At the r2SCAN level, C on Si's site near the interface of SiO2 on 4H-SiC(11-20) (2.0 Å into the amorphous SiO2 from interface 2, at a site bonded to 1 C + 3 O) (remark: one site in one model; one charge is only metastable; includes a wider rearrangement of the stack; its depth differs with its charge; the same calculation in HSE06 missed its lab check) shows an E$_{t}$ − E$_{v}$ (+2/+1), 4H-SiC of -0.82 eV.